compound	system	functional	remark	result
non-crystalline In–Ga–Zn oxide with [In]:[Ga]:[Zn] = 1:4:1	O atom (bonded to 1 In and 2 Ga; 3.36 Å from the defect) at an O vacancy (charge +2; the missing O was bonded to 2 Ga and 1 Zn; nearest metals Ga at 1.9 Å, Zn at 2.1 Å, Ga at 2.6 Å, Ga at 3.4 Å and Ga at 3.4 Å)	LAK on r2SCAN geometries	such values missed their lab check; a learned potential made the glass; includes a lasting rearrangement of the glass	quadrupole coupling C_Q of ¹⁷O 4.27 MHz
NH3 adsorbed on Ru(0001) precovered with 5.9 Cl per nm²	1.02 nm² cell	RPBE//rev-vdW-DF2	the same calculation in rev-vdW-DF2 missed its lab check on clean surfaces	adsorption energy (negative if bound) -0.87 eV; change in adsorption energy from the clean surface (positive if weaker) -0.23 eV